Calculated properties

formula; space group; case; method; remark; result
low-density amorphous structure of InGaZnO4 at 4.75 grams per cubic centimetre; -; "O atom (neighbours Ga at 1.85 Å (which has 4 O), In at 2.09 Å (4 O), Zn at 2.10 Å (4 O), In at 2.28 Å (6 O); 3.11 Å from the defect) at an O vacancy holding one H (charge 0; as H on metal; the missing O was bonded to 3 In; nearest metals In at 1.8 Å, In at 2.0 Å, In at 2.2 Å, Zn at 3.1 Å and Zn at 3.3 Å)"; r2SCAN; "a learned potential made the glass; it may ionize in a larger cell; this form is never the stable one in HSE06"; "net s spin on the atom (in its PAW sphere) 0.006 electrons; net p spin on the atom (in its PAW sphere) 0.047 electrons"
gaseous Ti(MeCp)I3; -; name: triiodo(methylcyclopentadienyl)titanium; binary-encounter-Bethe (BEB) theory on G0W0 levels//ωB97X-D3(BJ); not checked against measurements; "peak total electron-impact ionization cross section 35.1 Å²; electron energy at the peak of the ionization cross section 61 eV"
rutile (TiO2); -; Ti-site Rh, total magnetization 2 μB (charge +1) and 1 μB (charge 0), defect in a metastable atomic configuration at charges +1 and 0; HISS; "depends on the cell's size; the host also self-traps holes; such values missed their lab check"; "vertical emission energy if radiative (hole capture at charge 0) 0.18 eV; vertical photoionization energy (hole release from charge +1) 1.84 eV"
Zn4SeS3; P-43m; Zn-site Zr, alloy with ordered site occupancies; r²SCAN with HSE06 band edges; -; "highest stable charge 2 e; lowest stable charge 0.00 e"
clean (111) surface of platinum; -; intact adsorbed SiMe3Cl, adsorbed at a surface density of 0.94 × 10¹⁴ per cm²; r²SCAN on r²SCAN+rVV10 geometries; at best metastable, as a reacted form is lower; work function with the adsorbate 4.62 eV
Zr(CH3)F3 on Al-terminated D0₂₃-ZrAl3(110); -; -; rev-vdW-DF2; -; longest Zr-F bond length within the adsorbate 2.13 Å
*HCOOH → *CHOH + *O on CO*-precovered Ru(10-15), 8.9 CO* nm⁻²; -; slab area 1.35 × 10⁻¹⁴ cm² per cell; harmonic transition-state theory on RPBE//rev-vdW-DF2; "the layer rearranges into a higher form than its reference, and a lower one may exist; the barrier may be too high, as the path starts above the reactants' lowest state; the search may have missed a lower arrangement of the layer"; log10 of the backward rate constant in s⁻¹ (300 °C, per site at unit coverages) 4.5
clean (111) surface of silver; -; "surface Ag atom (bonded to 9 Ag, and to Ti of the adsorbate; level with the adsorbate-free surface's top heavy atom; one of 2 alike) beside the adsorbed product of the step TiCl4 → TiCl3* + Cl*, adsorbed at a surface density of 0.87 × 10¹⁴ per cm²"; RPBE ΔSCF on r²SCAN+rVV10 geometries; "its lab check passed, but had no case like this; the product may have lower forms"; "core-level Ag 3d5/2 binding energy (from the Fermi level, calibrated to one measured line) 368.20 eV; core-level Ag 3d5/2 binding-energy shift (relative to the substrate's own line) -0.12 eV"